Na2Sb2Te3Se (space group Pm, No. 6) was studied in MACE-MPA-0+D3(BJ) (machine-learned potential), where its transverse acoustic velocity vT in polycrystalline form equals 1.830 km/s and its Debye temperature derived from elastic moduli equals 197.7 K.
the AgAl (11-20) surface (space group R-3m, No. 166) (7.4 Å film) was studied in PET-MAD-S 1.6 (machine-learned potential), where its surface energy equals 1.05 J m-2.
Hf5Co4Ni (space group P4/mmm, No. 123) was studied in GGA-PBEsol, where its a equals 3.104 angstrom and its c-axis lattice parameter equals 15.66 angstrom.
The neutral K vacancy in monoclinic KO3Cl (40-atom cell, from the pure elements) was studied in PBEsol+D3 (remark: doubtful: it includes the strain energy of another functional's geometry), where its formation enthalpy equals 6.41 eV.
Within GGA-PBEsol, a neutral Te vacancy (site 2 of 2) in ScTe (space group P63/mmc) (32-atom cell, Te-rich) is found to have a formation enthalpy of 3.57 eV.
The (010) surface of GaBAl2As2Sb2 (space group Cm) (4.0 Å film) was studied in GGA-PBEsol, where its mean NN distance equals 2.268 angstrom, its film thickness measured between the outermost atomic centers equals 3.572 angstrom and its smallest interatomic separation equals 2.025 angstrom.
Within LDA, a 2D form of β-InSe (3 layers) is found to have a VBM depth below vacuum of 5.74 eV.
Within r²SCAN, SnMoS4 (space group P-6m2, No. 187) (remark: doubtful: it includes the strain energy of another functional's geometry) is found to have a formation energy from the elements of -0.50 eV atom⁻¹.
Within MACE-MPA-0 (machine-learned potential), O substituting for N (next to 1 Ge and 2 Si) in GeSi5N8 (space group I-4) (1 in 16) is found to have a ΔE_sub of -1.97 eV.
A 2D form of TiFeI6 (space group R3, No. 146) (2 layers) was studied in r2SCAN+rVV10, where its computed VBM–CBM gap equals 0.33 eV.
A sheet of Ca2CuO2Br2 (space group I4/mmm) (3 layers) was studied in PBE+D3(BJ) (remark: doubtful), where its mean interlayer spacing ⟨d⟩ equals 8.531 angstrom.
Within GGA-PBEsol, the neutral Si vacancy (site 2 of 2) in SnSi3O8 (space group C2/m, No. 12) (48-atom cell) (remark: doubtful: the moment doesn't fit the electron count, so bands are partly filled on this k-mesh) is found to have a total magnetic moment per cell of 3.611 Bohr magnetons and a max. atomic spin moment ms of 0.314 Bohr magnetons.
The (010) surface plane of cotunnite (PbCl2) (4.5 Å film) was studied in GGA-PBE, where its computed direct band gap equals 3.190 eV. When bulk PbCl2 (orthorhombic, Pnma) is measured, the band gap is 4.86 eV (5 K, from n=1 and n=2 excitons, assumed hydrogenic, exciton series).
Within GGA-PBE, the IrCuAl3 (11-20) surface (space group P3m1, No. 156) (6.3 Å film) is found to have a mean NN distance of 2.489 angstrom, a film thickness measured between the outermost atomic centers of 4.301 angstrom and a smallest interatomic separation of 2.425 angstrom.
Within HSE, the (11-20) surface of InAlSbBi (space group R3m) (9.2 Å film) is found to have a VBM depth below vacuum of 4.79 eV.
Within GGA-PBEsol, the (101) surface of Na4SSe (space group P4/mmm) (7.7 Å film) is found to have a surface energy of 0.25 J m-2.
Within HSEsol, N incorporated on the O sublattice (site 8 of 8) in Hf3ZrO8 (space group P1, No. 1) (1 in 16) is found to have a computed HOMO-LUMO gap of 2.645 eV, a total magnetic moment per cell of 1 Bohr magnetons and a max. atomic spin moment ms of 0.650 Bohr magnetons.
fcc Au was studied in PBEsol+D3(BJ), where its near-Fermi-level density of states (DOS, window half-width ≈ 0.2 eV) equals 0.287 states/eV per atom and its mean Fermi velocity ⟨vF⟩ equals 13.28 10⁵ m/s.
Cl incorporated on the S sublattice (site 2 of 4) in ZrPtS4 (space group P3m1, No. 156) (6.25% Cl) was studied in PBE0 (remark: doubtful), where its total magnetic moment per cell equals 0.500 Bohr magnetons and its max. atomic spin moment ms equals 0.079 Bohr magnetons.
Within r²SCAN, N substituting for C (next to 1 Si) in PbSi2C3 (space group P63mc) (1 in 18) is found to have a computed HOMO-LUMO gap of 0.000 eV and a computed max. energy gap near EF of 0.234 eV.
A 2D form of ZrTiSe2Te2 (space group Pm, No. 6) (3 layers) was studied in PBE+D3(BJ) (remark: doubtful), where its electron work function equals 5.03 eV.
Zn substituting for Pt in ZrPtSi (space group Pnma) (1 in 8) was studied in PET-OMat-S+D3(BJ) (machine-learned potential), where its ΔE_sub equals 1.90 eV.
Pb4TeSe3 (space group Pm-3m, No. 221) was studied in HSE, where its computed max. energy gap near EF equals 0.554 eV and its computed HOMO-LUMO gap equals 0.554 eV.
Within PET-MAD-S 1.6 (machine-learned potential), Na2ThF6 (space group P-62m, No. 189) is found to have a cell volume per atom of 12.9 A^3/atom.
Within GGA-PBE, S incorporated on the N sublattice in Ta2NbN3 (space group P-6, No. 174) (1 in 18) is found to have a ΔE_sub of 3.32 eV.
Within GGA-PBE, the (11-20) surface of Li2CdSiGe2 (space group R3m) (6.5 Å film) is found to have a mean NN distance of 2.574 angstrom, a film thickness measured between the outermost atomic centers of 5.084 angstrom and a smallest interatomic separation of 2.451 angstrom.
A sheet of Pt2Pd2Se4TeS3 was studied in MS2 (remark: doubtful), where its EA equals 3.96 eV.
Within GGA-PBE, Mg substituting for Sc in ScGa2AlO6 (space group R3) (1 in 4) is found to have an a of 5.080 angstrom, a c-axis lattice parameter of 13.56 angstrom, an average bond length at the dopant site (6 nearest neighbors) of 2.111 angstrom and an atomic volume change ΔΩ/Ω0 of -0.524 %.
InGa2Al2As2P3 (space group Cm, No. 8) was studied in GFN1-xTB (tight binding), where its cell volume per atom equals 22.7 A^3/atom.
Within HSE06@PBE, GaP (space group R-3m, No. 166) is found to have a computed VBM–CBM gap of 1.47 eV. In experiments on GaP (phase not stated), the band gap is 2.2 eV (indirect, at 0 or 4 K).
Within r²SCAN, the AlGa2N3 (100) surface (space group Imm2, No. 44) (6.3 Å film) is found to have an EA of 3.62 eV.
the In5PAs4 (11-20) surface (space group R3m, No. 160) (4.3 Å film) was studied in r²SCAN, where its EA equals 3.48 eV.